SnPb$_2$Si$_{13}$ (P$\bar{4}$2m, No. 111) by DFT-HSE06 -> computed lowest direct bandgap 0.227 eV
In$_4$Al$_2$NAs$_5$ (P3m1, No. 156) by PET-OMat-S+D3(BJ) (machine-learned potential) -> stiffness matrix element C44 22.57 GPa, Poisson's ratio (Voigt–Reuss–Hill average) 0.312, longitudinal sound speed in the polycrystalline material 4.414 km/s, isotropic aggregate V$_S$ 2.307 km/s, θ$_D$ from the mean sound velocity 265.5 K
HfMnIrGe (F$\bar{4}$3m, No. 216), on the lattice of TiMnIrGe by DFT-PBEsol -> bulk elastic modulus 339 GPa
Ga4Al3NAs6 (R3m) by SevenNet-l3i5+D3(BJ) (machine-learned potential) -> lowest zone-center optical phonon frequency (negative if imaginary) -133.8 cm-1
La$_3$Au$_2$Sn$_4$ (C2/m, No. 12) by r²SCAN+rVV10 -> N(E) within ~0.2 eV of E$_F$ 0.465 states/eV per atom
bismuth oxyselenide (Bi$_2$O$_2$Se) (I4/mmm, No. 139), -1.5% uniaxial strain along [100] by r²SCAN0 -> computed lowest direct bandgap 3.105 eV, strain-induced change in total energy 1.832 meV/atom, uniaxial stress σ (positive in tension) -2.138 GPa
COS (R3m), at 1 GPa by HSE06+D3 -> lowest zone-center optical phonon frequency (negative if imaginary) 110.5 cm-1
C$_4$H$_9$NO$_4$Se (Pc, No. 7), at 3 GPa by DFT-r2SCAN -> effective mass of electrons 1.99 m_e
Ta$_3$Ag (Pm$\bar{3}$n, No. 223) by MS-B86bl -> computed E$_g$ 0.00 eV
YHfPt$_6$ (P4/mmm, No. 123) by DFT-r2SCAN -> average volume per atom 16.6 Å³ per atom
Ge$_7$Si$_2$C (R3m, No. 160) by DFT-PBEsol -> computed E$_g$ 0.00 eV
Be$_2$GeSiSb$_4$ (I$\bar{4}$, No. 82) by SCAN (remark: doubtful: it includes the strain energy of another functional's geometry) -> E$_f$ 0.06 eV/atom